- Au (space group Fm-3m), F migration by the interstitial mechanism, at the highest saddle for diffusion in three dimensions, F next to 7 Au: r2SCAN meta-GGA vibrational quantum of F for the lower of two modes orthogonal to the reaction coordinate (rigid host) 38 meV, higher vibrational energy ħω of F perpendicular to the migration path (host atoms fixed) 38 meV